| Compound | Method | Remark | Standard deviation over sites of the lowest single-hop barrier (charge -2, the spare oxide ion moves on) [eV] |
|---|---|---|---|
| interstitial O in loosely packed, low-density amorphous InGaZnO₄ (5.24 g/cm³) | DD-PBE0 | a learned potential made the glass; not checked against measurements; it may sooner change its charge at some sites; a lower hop is often missed; the sites that gave a value needn't be typical | 0.43 |